First-principles data

| Crystal | System | Functional | Remark | Result |
|---|---|---|---|---|
| amorphous indium gallium zinc oxide with an atomic ratio of In:Ga:Zn = 1:1:2 | Zn atom (bonded to 4 O; to 5 O without the defect; 3.67 Å from the defect) at interstitial H (charge -1; as a hydroxyl; nearest metals Zn at 2.4 Å, Ga at 2.6 Å, Ga at 2.7 Å, Zn at 3.0 Å and Ga at 3.0 Å) | r2SCAN | not checked against measurements; a learned potential made the glass; metals trap two of the electrons, and in HSE06 such forms are almost never as stable as charge +1; without the cell's charged background, about 0.2 eV higher per unit of positive charge; with the core hole its sign may differ | initial-state Zn 1s binding-energy shift (relative to its element's mean in the defect-free film) 0.00 eV; initial-state Zn 1s binding-energy shift (relative to the same atom without the defect) 0.23 eV |
| Pca21-phase Hf0.5Zr0.5O2 doped with 12.5% Gd and 6.25% Ce (cation-site basis) and containing 3.12% compensating O vacancies (O-site basis) | fully relaxed, one Hf13Zr13Gd4Ce2O62 special quasirandom structure (SQS), single-domain, x_1 along the long axis and x_3 along P, with P referenced to fluorite | r2SCAN | not checked against measurements; the polar phase is strongly distorted; a more distorted form of the stress-free polar phase is lower | piezoelectric constant e31 0.89 C/m²; piezoelectric constant e32 -0.28 C/m²; piezoelectric constant e15 0.11 C/m²; piezoelectric constant e24 0.97 C/m² |
| amorphous In-Ga-Zn oxide (In:Ga:Zn = 10:1:1) | O atom (bonded to 2 In and 1 Ga; 3.04 Å from the defect) at an O vacancy (charge 0; the missing O was bonded to 2 In and 1 Zn; nearest metals In at 1.7 Å, In at 1.9 Å, Zn at 2.1 Å, In at 3.4 Å and In at 3.5 Å) | LAK on r²SCAN geometries | such values missed their lab check; a learned potential made the glass; it may ionize in a larger cell | quadrupole coupling C_Q of ¹⁷O 3.65 MHz |
| reaction Ru(dmpd)* + H* → Ru* + Hdmpd* on Ru(0001) | Hdmpd: 2,4-dimethyl-1,3-pentadiene, dmpd: 2,4-dimethylpentadienyl | r²SCAN+rVV10//rev-vdW-DF2 | this method puts whole depositions too far uphill | reaction energy (each species adsorbed separately) 0.27 eV |
| gaseous POBr2⁺ | singlet, cation of: dibromooxophosphorus | ωB97X-D3(BJ) | - | zero-point energy 0.195 eV |
| OH⁻-induced Si–N bond scission at the Si(NH2)2-NH unit of the silicon nitride model ring Si(NH2)2NH(SiH2NH)2 in water | extra explicit waters: 3, etchant: 1 M, mechanism: associative, path: alternative to the lowest found | LC-ωPBE-D3(BJ)/SMD//B3LYP-D4 | this method missed its lab check; ωB97M-V's Si-N barriers are far below those from measured etch rates | Gibbs energy barrier at 25 °C (largest rise from the reactants or any minimum reached first) 69.7 kJ/mol |
| wurtzite-structure GaN with 8.33% of its cation sites occupied by Gd | (0001) film, biaxial strain ε = +2%, one quasi-random cation arrangement in a Ga44Gd4N48 cell | LDA | not checked against measurements | longitudinal sound speed along c at open circuit 7.15 km/s |
| L12 TiRh3 | - | r2SCAN | not checked against measurements | product ρλ of resistivity and mean free path (constant mean free path) 7.11 ×10⁻¹⁶ Ω m² |
| wurtzite zinc monoxide | defect pair of a substitutional copper impurity at the zinc site and an oxygen vacancy defect, charge +1, atom: Zn with 3 O at 1.89 to 1.90 Å, 2.4 Å from the defect | r2SCAN | - | Bader charge of Zn (ground state) 1.20 e; change in the Bader charge of Zn (from the perfect crystal) -0.07 e |
| Al(CH3)-covered Al/Co-terminated CoAl(110) | 0.91 nm² of surface per periodic cell | rev-vdW-DF2 | at best metastable in rev-vdW-DF2; a forced packing, past saturation | work function (11.0 per nm²) 3.66 eV |
| (101) surface of α-cristobalite SiO2 with a single-silanol density of 4.9 nm⁻² | surface O atom (bonded to H and Si, and to P of the adsorbate; donating an H bond to O; level with the adsorbate-free surface's top heavy atom) beside intact adsorbed PF5, θ = 0.61 nm⁻² | r²SCAN on r²SCAN+rVV10 geometries | at best metastable, as a reacted form is lower | Bader charge of O (ground state) -1.48 e; Bader charge of O (with the core hole, counting its charge) -0.93 e |
| Cs adatom on free-standing DV-graphene | - | r²SCAN+rVV10 | not checked against measurements | barrier to pass through the sheet from where it lands 8.05 eV |